Simulation summary

The (11-20) surface of WMoN2 [P3m1] (4.4 Å film) was studied in r²SCAN, where its surface energy equals 1.41 J m⁻².